Calculated properties

r²SCANh gives monoclinic Al₃₁Ge₁₆SbS₁₆ (P2) a magnetic moment of 0.0 μB per atom. r2SCAN meta-GGA gives the (114) facet of tetragonal intermetallic TiPt₇ (I4/mmm) an E_surf of 1.8 J m-2. HSE06 hybrid DFT gives rhombohedral La₄Hf₃O₁₂ (lanthanum hafnium oxide) (R-3) a theoretical minimum direct band gap of 5.92 eV. r²SCAN+rVV10 predicts that cubic Ti₃ZnO (titanium zinc oxide) (Pm-3m) has a crystal density of 5.52 g/cm3, a formation energy with respect to competing phases of 70 meV atom⁻¹, a cohesive energy of 5.12 eV/atom and a N(EF) of 0.42 per eV per atom. r2SCAN meta-GGA gives the (211) facet of cubic intermetallic Mg₄Ag₃Sn (Im-3m) an E_surf of 0.8 J m-2. r²SCAN+rVV10 predicts that orthorhombic CsLaMgTe₃ (cesium lanthanum magnesium telluride) (Cmcm) (remark: another defect is cheaper) has a lowest formation energy of an AB + BA antisite defect pair of 1.84 eV. r2SCAN meta-GGA predicts that tetragonal Ti₃AlN (titanium aluminum nitride) (P4/mbm) has a modulus of rigidity of 63 GPa and a tensile modulus of 169 GPa. B3LYP gives cubic LiMg₂₆Se₂₇ (lithium magnesium selenide) (Fm-3m) a theoretical energy band gap of 0.0 eV.